Within rev-vdW-DF2, an ordered monolayer of the phosphonic acid C6H6F9O3P (R-PO(OH)2 → RPO3H* + H*, R = 1H,1H,2H,2H-perfluorohexyl, H* on a surface anion) on clean rutile TiO2(110) (remark: not checked against measurements; sensitive to the slab's thickness; a small difference, which magnifies errors; at one density or more, protons moved, so the layer isn't quite the equation's product) is found to have a reaction energy per added molecule (on going from 2.61 to 3.49 per nm², negative if favourable) of -1.7 eV.

Within HSE06-D3(BJ)//r2SCAN+rVV10, the reaction O-Zr(NEtMe)(OH)2* + H2O → O-Zr(OH)3* + HNEtMe (co-reactant's ligand exchange; following O-H* + Zr(NEtMe)4 → O-Zr(NEtMe)3* + HNEtMe and then O-Zr(NEtMe)3* + H2O → O-Zr(NEtMe)2(OH)* + HNEtMe and then O-Zr(NEtMe)2(OH)* + H2O → O-Zr(NEtMe)(OH)2* + HNEtMe; the grafted Zr is bonded to one O and one OH of the surface) on α-cristobalite SiO2(101) at a hydroxyl coverage of 4.9 nm⁻² (one OH per silanol Si) (1.63 nm² supercell) is found to have a lowest unoccupied level of the slab (after the step, with any gaseous product gone, relative to vacuum) of -1.14 eV.

Within PBEsol, rs-BaO (16-f.u. supercell, 4 Ba replaced with Ca) (single quasirandom supercell with P1 symmetry at zero stress, pseudocubic axes a, b, c from shortest to longest) (remark: not checked against measurements) is found to have a lattice constant a of 5.267 Å, a lattice constant b of 5.311 Å, a lattice constant c of 5.457 Å, a volume per formula unit of 38.16 Å³ and a largest deviation of a cell angle from 90° of 0.4 degrees.

An O atom (bonded to 1 Ga and 3 Zn; 3.36 Å from the defect) at an O vacancy (charge +2; the missing O was bonded to 1 Ga and 2 Zn; nearest metals Zn at 1.9 Å, Ga at 2.4 Å, Zn at 2.4 Å, Ga at 2.7 Å and Zn at 2.8 Å) in amorphous Ga-Zn oxide (Ga:Zn = 1:1) was studied in r2SCAN (remark: such values missed their lab check; a learned potential made the glass), where its quadrupole coupling C_Q of ¹⁷O equals -1.31 MHz and its field-gradient asymmetry η equals 0.86.

Within HSE06 on r2SCAN geometries, nitrogen replacing carbon at the intrinsic stacking fault on the (111) plane in C in Fd-3m (q = 0, impurity together with the carrier it contributes, as at high dopant concentration) (remark: not checked against measurements) is found to have a segregation energy (on the site nearest the fault plane, negative if bound) of -0.216 eV.

Tc on Zr's site in monoclinic ZrO2 in P21/c (charge +1, spin 1, about C1 symmetry, nucleus: Zr with 7 O at 2.04 to 2.28 Å, 3.43 Å from the atom with the most spin) was studied in DD-PBE0 on HSE06 geometries, where its net spin on the atom (in its Voronoi cell) equals 0.004 electrons.

Ca on Al's site next to Zr on Al's site in α-Al2O3 in R-3c (charge -1, spin 1/2, about C3 symmetry, nucleus: O with 4 Al at 1.83 to 1.99 Å, 4.36 Å from the atom with the most spin, mean of 3 alike) was studied in r2SCAN on HSE06 geometries, where its quadrupole coupling eQVzz/h of ¹⁷O equals 2.04 MHz and its net spin on the atom (in its Voronoi cell) equals 0.001 electrons.

Within r2SCAN+rVV10//rev-vdW-DF2, the reaction Br2* → 2 Br* on Mo/Si-terminated tetragonal MoSi2(110) (remark: the same calculation in rev-vdW-DF2 missed its lab check; no saddle, as the path falls straight to the products; a reactant or product has no intact minimum) is found to have an energy of the proposed path's top relative to the gas-phase reactant of -1.71 eV.